HgZn3SSe3 (space group Cm), (010) surface, 6.0 Å film by EV93 -> conduction band minimum below the vacuum level 3.5 eV
YSc4AlN6 (space group P3m1, trigonal), point defect v(Y)^{×}, pure-element reservoirs, 48-atom supercell by LDA (remark: doubtful: it includes the strain energy of another functional's geometry) -> defect formation enthalpy ΔHf 8.6 eV
Ga5N4P (space group R3m, rhombohedral), point defect v(Ga)^{×} (site 2 of 5), pure-element reservoirs, 30-atom supercell by r2SCAN -> defect formation enthalpy ΔHf 6.2 eV
AgZnInSe3 (space group Cm, monoclinic), (010) slab, d_slab = 6.2 Å by HSE06 -> surface energy γ 0.3 J/m²